{"formula": "orthorhombic Zn5PtY6", "sg": "Cmmm", "case": "(010) surface, film thickness 22.3 Å", "xc": "HSE12s", "work function [eV]": 3.58}
{"formula": "hexagonal Sc2TeS", "sg": "P63/mmc", "xc": "MACE-MPA-0 (machine-learned potential)", "elastic constant C44 [GPa]": 64.98, "Poisson's ratio (Hill average)": 0.227, "longitudinal speed of sound in a polycrystal [km/s]": 5.426, "transverse speed of sound in a polycrystal [km/s]": 3.227, "elastic Debye temperature [K]": 384.2}
{"formula": "ZrP2O6F2", "sg": "P-3m1", "xc": "SevenNet-l3i5+D3(BJ) (machine-learned potential)", "formation energy [eV/atom]": -2.74}
{"formula": "tetragonal Ni2La2GeSi", "sg": "P4mm", "case": "neutral Ni_Ge, 24 atoms per supercell", "xc": "MVS", "density of states within about 0.4 eV of the Fermi level [states/eV per atom]": 0.800}
{"formula": "Mg2CdZnSe4", "sg": "P3m1", "case": "(11-20) surface, 4.2 Å film", "xc": "r2SCAN+D3(BJ)-ATM", "remark": "doubtful: it includes the strain energy of another functional's geometry", "surface energy [J/m2]": 0.45}
{"formula": "monoclinic Sn3Ge2", "sg": "Cm", "case": "neutral V_Sn (site 1 of 6), 30-atom supercell, Ge-rich conditions", "xc": "HSE06", "remark": "doubtful: it includes the strain energy of another functional's geometry", "formation energy [eV]": 2.16}
{"formula": "Sn3S4Se2", "case": "free-standing 2D crystal", "xc": "r2SCAN+D3(BJ)", "remark": "doubtful", "ionization potential [eV]": 6.66}
{"formula": "tetragonal Al4PtIr3", "sg": "P4/mmm", "case": "(110) surface, film thickness 4.1 Å", "xc": "r²SCAN", "mean distance to the nearest neighbour [Å]": 2.591, "distance between the film's outermost nuclei [Å]": 2.081, "shortest distance between two atoms [Å]": 2.569}
{"formula": "tetragonal CaBa", "sg": "P4/nmm", "xc": "LDA", "remark": "doubtful: it includes the strain energy of another functional's geometry", "formation energy [eV/atom]": 0.06}
{"formula": "LiNbO3-type TiZnO3", "sg": "R3c", "case": "P_O, substitution level 1/24", "xc": "PBEsol", "net spin moment of the cell [μB]": 1, "largest spin moment on one atom [μB]": 0.339}
{"formula": "α-GaAgO2", "case": "Br_O, x_Br = 7.14%", "xc": "r²SCAN", "lattice constant a [Å]": 3.023, "lattice constant c [Å]": 19.53, "mean distance from the doped site to its 4 nearest neighbours [Å]": 2.504, "change in volume per atom [%]": 7.032}
{"formula": "tetragonal Hg2Cd2MgSe5", "sg": "I-4m2", "case": "(100) surface, film thickness 8.6 Å", "xc": "PBEsol", "ionization potential [eV]": 5.54}